formula; symmetry; case; theory; remark; result; observed
Au5CuSn6 (10-10) surface; No. 164; 11.2 Å film; r2SCAN meta-GGA; doubtful: it includes the strain energy of another functional's geometry; E_surf 0.70 J m-2; -
ordered GaP0.5As0.5 (11-20) surface; No. 156; 3.9 Å film; HSE06@PBE; -; computed band gap 2.58 eV; bulk GaP0.5As0.5 (alloy, F-43m): band gap = 2.05 eV
Ge3C; No. 164; -; GFN1-xTB (tight binding); -; mean density of states in a window of roughly ±0.4 eV centred on E_F 0.107 states/eV per atom; -
Ag2S; Cmcm; (100) surface, 9.2 Å film; DFT (PBE); -; E_vac − E_CBM 3.94 eV; Ag2S (P21/c): electron affinity = 3.66 eV
PaIr3; No. 123; Ag on the Ir site (site 2 of 2), under +2.4% of biaxial strain in the (001) plane, 1 in 24; DFT (PBEsol); -; "unit-cell parameter a 4.134 Å; length of lattice vector c 3.954 Å; average distance from the dopant site to its 12 nearest neighbors 2.905 Å; lattice volume change on a per-atom basis -0.010 %"; -
zinc-blende GaP; F-43m; (110) surface, 5.8 Å film; HSE06@PBE; -; ionization energy 5.81 eV; ionisation energy = 5.98 eV (single crystal, (110) face, 1x1 surface)
Li2HfMoO6; No. 146; W on the Mo site, 1 in 4; DFT (PBE); -; "unit-cell parameter a 5.205 Å; length of lattice vector c 13.93 Å; average distance from the dopant site to its 6 nearest neighbors 1.942 Å; lattice volume change on a per-atom basis 0.045 %"; -
ordered Ta0.25Nb0.75O2; No. 65; -; DFT (PBEsol); -; atomic volume 11.7 Å³/atom; -
1T-titanium(IV) selenide; No. 164; atomically thin sheet, 4 layers; DFT (PBEsol); -; mean density of states in a window of roughly ±0.2 eV centred on E_F 0.308 states/eV per atom; -
RhIrO4; Pmn21; -; DFT (PBEsol); -; "unit-cell parameter a 3.125 Å; cell length b 8.947 Å; length of lattice vector c 4.479 Å"; -
Co2NiSi6 (100) surface; No. 139; 3.8 Å film; r2SCAN meta-GGA; -; "nearest-neighbor distance averaged over all atoms 2.273 Å; z_max − z_min of the slab's atomic positions 2.046 Å; closest atom–atom distance 2.255 Å"; -
BAl3P2As2; No. 156; neutral Al-on-As antisite defect (next to 1 Al and 3 B), 32-atom cell; HSE06 hybrid DFT; doubtful: the moment doesn't fit the electron count, so bands are partly filled on this k-mesh; "computed max. energy gap near E_F 0.303 eV; computed energy gap between occupied and unoccupied states 0.000 eV; total spin moment per cell 1 μB; maximum spin magnetic moment on a single atom 0.106 μB"; -
ordered Mg0.5Zn0.5Sn0.5Ge0.5O3; No. 146; Al on the Zn site, 1 in 4; AM05; doubtful: it includes the strain energy of another functional's geometry; substitution energy E_sub -1.79 eV; -
Zr4PtZn; No. 12; -; DFT-LDA; -; E_form -0.46 eV/atom; -
wurtzite zinc monoselenide (11-20) surface; -; 4.0 Å film; r2SCAN meta-GGA; -; ionization energy 6.27 eV; ZnSe (F-43m): ionisation energy = 6.7 eV (sum of band gap and electron affinity)
cubic trilithium antimonide (110) surface; -; 13.9 Å film; PET-OMat-S (machine-learned potential); -; E_surf 0.54 J m-2; -
alpha-gallium sesquioxide; No. 167; neutral O vacancy, 40-atom cell, Ga-rich; WC; doubtful: it includes the strain energy of another functional's geometry; energy of formation 1.48 eV; -
TaMoN2 (10-10) surface; No. 164; 7.5 Å film; vdW-DF; -; mean density of states in a window of roughly ±0.2 eV centred on E_F 0.453 states/eV per atom; -
B2 AuMg; Pm-3m; (110) surface, 4.6 Å film; DFT-LDA; -; mean density of states in a window of roughly ±0.2 eV centred on E_F 0.366 states/eV per atom; -
TiTaSi4 (010) surface; No. 13; 8.6 Å film; DFT (PBEsol); -; electron work function 4.24 eV; -
Ta5Al2C3; No. 166; -; DFT (PBE); -; E_form -0.60 eV/atom; -
MgGeO3; R32; -; DFT (PBE); -; CBM effective mass 0.30 m_e; -
TiNbRh5Cu2Al5; No. 99; -; DFT (PBEsol); -; "mean density of states in a window of roughly ±0.4 eV centred on E_F 0.465 states/eV per atom; ΔH_mix relative to Ti2Rh5Cu2Al5 (P4mm) and Nb2Rh5Cu2Al5 (P4mm) 4.232 meV per atom"; -
NbMoN2; Pmm2; neutral Nb-on-Mo antisite, 32-atom cell, from the pure elements; r2SCAN meta-GGA; -; energy of formation -1.84 eV; -